DFT results

Q: What does r2SCAN+rVV10 give for the band of the bend of OH bonded to Ru and Si (one mode per cell) at the reacting site after the step O-Ru(C5H5)* + HCOOH → O-Ru(O2CH)* + CpH (earlier: RuCp2 binds at O-H and loses Cp as CpH) on SiO2(101) (α-cristobalite, 4.9 single silanols/nm²) (cell area 1.6 nm²) (remark: not checked against measurements; the product may have lower forms)?
A: The IR intensity per cell with the field normal to the surface is 45 km/mol.